We ran r2SCAN+rVV10 shifted to the HSE06 gap on C11H12N2O9 (P-1) and found that its direct-transition absorption onset at α = 1 × 10⁴ cm⁻¹ is 3.53 eV, its calculated optical absorption onset relative to E_g is 0.17 eV, its direct-transition absorption onset at α = 10 × 10⁴ cm⁻¹ is 4.12 eV, its 589 nm absorption coefficient due to k-conserving transitions is 0.00 per μm and its limiting efficiency of a 0.5-micrometre-thick solar cell based on the direct absorption spectrum is 1.3 %. We ran HSE on Hf₃Ru₄Sn (Pmmm, orthorhombic) and found that its calculated energy gap is 0.00 eV. We ran r2SCAN+rVV10 on NaPb2BiSe4 (P2/m) and found that its formation enthalpy is -0.73 eV/atom. We ran r²SCAN on HgCd₂ (I4/mmm, tetragonal) and found that its R at λ = 450 nm is 84 %, its R at λ = 550 nm is 77 %, its R at λ = 633 nm is 76 % and its R at λ = 650 nm is 77 %. We ran r²SCAN on GdMoC₂ (Pnma, orthorhombic) and found that its single-crystal elastic constant C11 is 351 GPa, its single-crystal elastic constant C12 is 146 GPa, its single-crystal elastic constant C13 is 128 GPa, its single-crystal elastic constant C22 is 254 GPa, its single-crystal elastic constant C23 is 154 GPa and its single-crystal elastic constant C33 is 338 GPa. When SrCaAs₂ (P6̄2m, hexagonal) is calculated with r2SCAN+rVV10, the CIELAB lightness L* is 67, the CIELAB a* is -1, the b* value is 4 and the chroma in the CIE L*a*b* colour space is 4. We ran r²SCAN on Sr₂Zn₃Ge (Pmm2, orthorhombic) and found that its R at λ = 450 nm is 32 %, its R at λ = 550 nm is 50 %, its R at λ = 633 nm is 53 % and its R at λ = 650 nm is 54 %. When Ta₄Nb₃W₂ (C2/m, monoclinic) is calculated with r²SCAN (remark: metallic, and in good metals electrons carry most of the heat), the ratio of bulk modulus to shear modulus is 3.72, the speed of longitudinal sound waves is 4.48 km s⁻¹, the v_t is 1.99 km s⁻¹, the average speed of sound is 2.25 km s⁻¹, the Debye temp. is 258 K and the theoretical minimum κ_L is 0.70 W/(m K). We ran r2SCAN+rVV10 on RbPbAs (P63mc) and found that its electron effective mass for density of states calculations is 0.32 m₀, its effective density of states for electrons at T = 300 K is 4.6e+18 per cm³, its energy offset of the second conduction band from the first is 0.23 eV, its m_h* is 0.45 m₀, its m*_DOS,h is 1.5 m₀ and its hole effective density of states (Nv) at 300 K is 4.5e+19 per cm³. When VSnSb (Fddd, orthorhombic) is calculated with r²SCAN, the ρλ along the worst axis is 55.7 ×10⁻¹⁶ Ω m². When Fr₂LuAgF₆ (Fm3̄m, cubic) is calculated with r²SCAN, the conduction-band effective mass is 0.46 m₀. We ran r2SCAN+rVV10 on C₃H₄ON₂S (P1̄, triclinic) and found that its single-crystal elastic constant C45 is -0.2 GPa, its single-crystal elastic constant C46 is 9.3 GPa and its single-crystal elastic constant C56 is -1.9 GPa. We ran HSE on C11H16ClNO3 (P-1) and found that its calculated energy gap is 3.01 eV. We ran r2SCAN+rVV10 on KPrSiS₄ (P2₁, monoclinic) and found that its n(K 3p) per atom summed over filled states is 6.0, its occupied K 3p band centre relative to the VBM is -12.68 eV, its n(Pr 5d) per atom summed over filled states is 1.7, its n(Si 3p) per atom summed over filled states is 2.2, its n(S 3p) per atom summed over filled states is 4.8 and its occupied S 3p band centre relative to the VBM is -1.78 eV. When Ba₂PdIn₃ (Cm, monoclinic) is calculated with r²SCAN, the formation enthalpy is -0.63 eV/atom. When BaSrAuSb (F4̄3m, cubic) is calculated with r2SCAN+rVV10, the average Bader charge of Ba is 1.26 e, the average Bader charge of Sr is 1.42 e, the average Bader charge of Au is -1.06 e and the average Bader charge of Sb is -1.62 e. When YCuZn₂ (Cmcm, orthorhombic) is calculated with r²SCAN, the incompressibility is 88 GPa. We ran r²SCAN on PuOsH₅ (Cmcm, orthorhombic) and found that its energy separation to the next valence band of the same spin is 0.00 eV. We ran r²SCAN on LiPmPtSn (F-43m) (remark: 4f levels left out) and found that its energy above the convex hull is 0.0 meV per atom, its mass per unit volume is 9.80 g/cm3 and its formation energy E_f calculated with spin–orbit coupling (SOC) is -0.945 eV/atom. When Y₇Fe₂Se₂ (Imm2, orthorhombic) is calculated with r²SCAN, the incompressibility is 59 GPa. When Ca₂MnPt₂ (Immm, orthorhombic) is calculated with r²SCAN, the ρλ along the worst axis is 26.5 ×10⁻¹⁶ Ω m². We ran r2SCAN+U on BaNiPdO₄ (Imma, orthorhombic) and found that its n(O 2p) per atom summed over filled states is 5.1 and its occupied O 2p band centre relative to the VBM is -3.17 eV. We ran r²SCAN on cobalt monosilicide (CoSi) (C2/m, monoclinic) and found that its single-crystal elastic constant C11 is 472 GPa, its single-crystal elastic constant C12 is 163 GPa, its single-crystal elastic constant C13 is 145 GPa, its single-crystal elastic constant C22 is 325 GPa, its single-crystal elastic constant C23 is 152 GPa and its single-crystal elastic constant C33 is 391 GPa. When Zr3Te4 (P63/m) is calculated with r2SCAN+rVV10, the modulus of rigidity is 31.0 GPa, the tensile modulus is 77.1 GPa, the Poisson's ratio is 0.24, the mass per unit volume is 6.19 g/cm3, the bulk modulus is 50.1 GPa and the universal anisotropy index A^U is 0.44. When Ta₅SnB₂ (I4/mcm, tetragonal) is calculated with r²SCAN, the unscreened plasma energy of the conduction electrons is 3.21 eV, the lowest unscreened intraband plasma energy over electric-field directions is 3.11 eV, the ħω of the lowest plasmon is 21.01 eV, the solar-weighted absorptance of an optically thick sample is 46 %, the luminous transmittance T_lum for a 10 nm thin film is 24 % and the energy width ΔE of the hyperbolic window is 0.00 eV. When C11H11N3S2 (P-1) is calculated with r2SCAN+rVV10 shifted to the HSE06 gap, the long-wavelength refractive index is 1.90, the high-frequency relative permittivity is 3.59, the index of refraction at 589 nm is 1.97, the Δn (long-wavelength limit) is 0.383, the birefringence at 589 nm is 0.456 and the Abbe number (ν_d) is 15. We ran HSE on K2MnBr6 (P21/c) and found that its largest sphere-integrated Mn moment magnitude is 3.56 μB. We ran r²SCAN on SrAu₂ZnGe (Imm2, orthorhombic) and found that its average Bader volume of Sr is 18.9 Å³, its average Bader volume of Au is 25.8 Å³, its average Bader volume of Zn is 16.5 Å³ and its average Bader volume of Ge is 20.4 Å³. When recoil-free γ-ray resonance absorption by tin-119 in Na₆Sn₂S₇ (C2/c, monoclinic) is calculated with r²SCAN, the Sn Mössbauer isomer shift with respect to CaSnO₃ or SnO₂ is 1.26 mm/s, the nuclear quadrupole splitting of Sn is -0.78 mm/s, the zz component of the Sn electric-field-gradient tensor in its principal axis system is 9.28 ×10²¹ V/m² and the electric field gradient asymmetry η at the tin nucleus is 0.25. When SrMgBiF (P4/nmm, tetragonal) is calculated with r2SCAN+rVV10, the V/N is 24.0 Å³/atom. We ran r²SCAN on SrCu₅P₃ (Cmcm, orthorhombic) and found that its R at λ = 450 nm is 41 %, its R at λ = 550 nm is 36 %, its R at λ = 633 nm is 33 % and its R at λ = 650 nm is 33 %. When E-Mg₃Cr₂Al₁₈ is calculated with r2SCAN + spin-orbit coupling, the m_L(Cr) with spins along the a direction is -0.004 μB.